* adsorbate-free Mo (110) facet, surface Mo atom (bonded to 10 Mo, and to O and C of the adsorbate; 0.1 Å above the adsorbate-free surface's top heavy atom) beside the adsorbed product of the step Cu(acac)2 → Cu(acac)* + acac*, 0.89 nm⁻² coverage: PBEsol ΔSCF on r2SCAN+rVV10 geometries (remark: its lab check passed, but had no case like this; the product may have lower forms) Mo 3d5/2 BE (vs. E_F, one-point calibration to experiment) 227.89 eV, Mo 3d5/2 binding energy shift relative to the substrate peak 0.00 eV